Simulation summary

Q: What does LAK on r2SCAN geometries give for an O atom (bonded to 2 Ga and 1 Zn; 3.16 Å from the defect) at an O vacancy (charge +2; the missing O was bonded to 3 Ga; nearest metals Ga at 2.0 Å, Ga at 2.2 Å, Ga at 2.4 Å, Zn at 3.1 Å and Ga at 3.1 Å) in amorphous gallium zinc oxide with an atomic Ga:Zn ratio of 2:1 (remark: such values missed their lab check; a learned potential made the glass)?
A: The NQCC C_Q for ¹⁷O is 5.58 MHz.

Q: What does LAK on r2SCAN geometries give for an O atom (bonded to 1 In and 2 Ga; 3.06 Å from the defect) at an O vacancy (charge 0; the missing O was bonded to 3 In and 1 Ga; nearest metals In at 1.8 Å, In at 2.0 Å, In at 2.2 Å, Ga at 2.4 Å and Ga at 3.3 Å) in amorphous InGaZnO4 (remark: such values missed their lab check; a learned potential made the glass)?
A: The NQCC C_Q for ¹⁷O is 4.88 MHz.

Q: What does ωB97M-V without VV10//ωB97X-D3(BJ) give for gaseous FeOBr2 (name: dibromooxoiron)?
A: The μ is 0.90 D.

Task: estimate the scalar-relativistic Hartree-Fock result for a neutral Nb atom interacting with a neutral Ag atom in vacuum (lowest electronic state found, head-on collision, vs. center-of-mass energy) (remark: not checked against measurements).
Answer: closest-approach distance at 1 eV 2.331 angstrom, closest-approach distance at 3 eV 2.093 angstrom, closest-approach distance at 10 eV 1.767 angstrom, closest-approach distance at 30 eV 1.460 angstrom, closest-approach distance at 100 eV 1.162 angstrom and closest-approach distance at 300 eV 0.922 angstrom

Task: estimate the ωB97X-D3(BJ) result for the ligand redistribution RhCl(PF3)2(g) + SiH2Cl2(g) → RhH(PF3)2(g) + SiHCl3(g).
Answer: ΔS of reaction at 1 bar and 298 K 0.3 J/(mol K) and ΔZPE_rxn -3.0 kJ mol⁻¹

Q: What does r2SCAN molecular dynamics give for the recoil ejection of Cl from the surface of HCl-modified H-Si(111) (originally one H on each top Si, 5.2 HCl/nm² added) (one trajectory with 6.204 eV imparted along the outward normal to the topmost atom, Cl, held to the surface by 1 Cl-Si bond, 1.15 nm² surface cell at 0 K)?
A: The Cl restoring force (t = 9.27 fs) is 2.72 eV/Å, the Cl restoring force (t = 20.02 fs) is 2.57 eV/Å, the Cl restoring force (t = 32.65 fs) is 2.08 eV/Å, the Cl restoring force (t = 45.85 fs) is 1.65 eV/Å, the Cl restoring force (t = 63.45 fs) is 0.75 eV/Å and the Cl restoring force (t = 83.25 fs) is 0.34 eV/Å.

Q: What does DLPNO-CCSD(T)/CBS//B3LYP-D4 plus ωB97M-V/SMD solvation give for Ge–O scission in GeH$_3$-OH by HF(aq) (3 additional explicit H₂O, etchant at 1 mol L⁻¹, associative reaction path) (remark: this method missed its lab check; the change with temperature is unreliable)?
A: The decadic logarithm of the Eyring–Polanyi rate per bond in s⁻¹ at 80 °C with etchant at 1 mol dm⁻³ is -0.9.

Task: estimate the r2SCAN result for the Fe interstitial in bixbyite indium oxide in Ia$\bar{3}$ (remark: a lower state may be missing).
Answer: number of unpaired electrons in the +4 charge state 4, number of unpaired electrons in the +3 charge state 5, number of unpaired electrons in the +2 charge state 4, μ_Fe in the PAW sphere at defect charge state q = +4 3.28 μ_B, μ_Fe in the PAW sphere at defect charge state q = +3 3.97 μ_B and μ_Fe in the PAW sphere at defect charge state q = +2 3.53 μ_B

Task: estimate the r2SCAN+rVV10//rev-vdW-DF2 result for Mo(HF)NF$_4$* → MoNF$_4$* + HF* on the Mo/N-terminated β-Mo$_2$N(001) surface (remark: the same calculation in rev-vdW-DF2 missed its lab check; may include the slab's own magnetism).
Answer: E$_{TS}$ − E$_{IS}$, with the adsorbed reactant as initial state 0.37 eV

Q: What does r2SCAN give for a Ga atom (bonded to 5 O; to 4 O without the defect; 2.36 Å from the defect) at an O vacancy holding two H (charge +2; as one H on metal and a hydroxyl; the missing O was bonded to 1 In, 1 Ga and 1 Zn; nearest metals Ga at 2.1 Å, Zn at 2.5 Å, In at 2.7 Å, Zn at 3.3 Å and Ga at 3.5 Å) in In-Ga-Zn oxide (amorphous, 1:3:6 metal atomic ratio) (remark: not checked against measurements; a learned potential made the glass; without the cell's charged background, about 0.2 eV higher per unit of positive charge; with the core hole its sign may differ)?
A: The initial-state Ga 1s binding energy relative to the average for gallium in the defect-free film is 0.04 eV and the Ga 1s binding energy shift in the initial-state approximation, relative to the same atom without the defect is 0.53 eV.

Task: estimate the a mean-field microkinetic model on r2SCAN+rVV10//rev-vdW-DF2 (worse than guessing on published processes) result for thermal ALD of Ru on Ru(0001) from Ru(MeCp)2, then CH3CH2I, then H2 (doses: 10 Pa for 2 s then 100 Pa for 10 s then 100 Pa for 10 s, with 5 s purges) (remark: this model missed its lab check; the model has no sink for the precursor's carbon, so any that stays limits growth; no growth of Ru, with solid C favoured; that may be false, as this functional puts deposition too far uphill).
Answer: net growth per cycle (GPC) of Ru at 100 °C 0.00 atoms/nm², net growth per cycle (GPC) of Ru at 200 °C 0.00 atoms/nm² and net growth per cycle (GPC) of Ru at 300 °C 0.00 atoms/nm²

Q: What does a collision-limit estimate on r2SCAN-D4//PBE0-D3(BJ) with Lindemann falloff give for the gas-phase reaction CH3CHNH → CH3CHN + H (remark: not checked against measurements)?
A: The log10 of the upper-bound first-order rate constant (s⁻¹) at 300 °C under 100 Pa of N$_2$ is -15.8.

Q: What does transition-state theory on HSE06-D3(BJ)//r2SCAN+rVV10 give for the reaction N-H* + SiMe3(NMe2) → N-SiMe3* + HNMe2 (SiMe3(NMe2) = (dimethylamino)trimethylsilane) on (001)-oriented monoclinic HfO$_2$ with an aminated surface of 3.8 NH$_2$ bridges and 3.8 OH bridges per nm² (1.06 nm² slab cell, gas phase at 10 Pa) (remark: r2SCAN+rVV10 missed its lab check on sticking probabilities; a lower path may exist; the slab has a lower form)?
A: The E$_a$(from adsorbed state, 250 °C) in the Arrhenius rate law is 1.59 eV, the log10 k$_{fwd}$ (k$_{fwd}$ in s⁻¹, adsorbed reactant) at 250 °C is -4.4, the log10 of the reverse rate constant in s⁻¹ at 250 °C is -5.6 and the log10 of the reaction probability per impingement at T = 250 °C is -14.6.

Q: What does rev-vdW-DF2//r2SCAN+rVV10 give for the removal of one surface atom as Ni(g) on NiAl(110) surface carrying 4.3 adsorbed sulfur atoms per nm², with no adsorbates beforehand (0.92 nm^2 surface supercell) (remark: not checked against measurements; an upper bound)?
A: The removal energy at the easiest site found, with any ligands taken from the surface is 5.66 eV.

Task: estimate the transition-state theory on RPBE//r2SCAN+rVV10 result for the reaction N-AlMe(OiPr)* + N → N-AlMe(OCMe2)* + NH (hydrogen abstraction by a radical; following N-H* + AlMe2(OiPr) → N-AlMe(OiPr)* + CH4; the grafted Al is bonded to one N and one NH2 of the surface) on AlN(10$\bar{1}$0) with NH$_2$ and H coadsorbed on all surface Al and N sites, respectively (one per site) (slab area 0.93 nm² per cell) (remark: not checked against measurements).
Answer: base-10 logarithm of the forward reaction rate (s⁻¹ per vacant site) for the gaseous reactant at 1 Torr and 100 °C 3.1, base-10 logarithm of the forward reaction rate (s⁻¹ per vacant site) for the gaseous reactant at 1 Torr and 200 °C 3.6, base-10 logarithm of the forward reaction rate (s⁻¹ per vacant site) for the gaseous reactant at 1 Torr and 300 °C 3.9 and base-10 logarithm of the forward reaction rate (s⁻¹ per vacant site) for the gaseous reactant at 1 Torr and 400 °C 4.2

Q: What does r2SCAN+rVV10 give for one CO molecule in porous organosilicate glass (SiCOH) with two methyl groups to three Si (modelled as Si27C18O45H54) (at one cell's lowest site, centred 3.03 Å from the nearest atom of the undisturbed glass, closest contact O to H 2.77 Å) (remark: not checked against measurements; the glass is a bond-switching model)?
A: The solution energy (relative to the free gas, negative if bound) is -0.28 eV and the zero-point energy (ZPE) contribution to the energy of solution is 0.02 eV.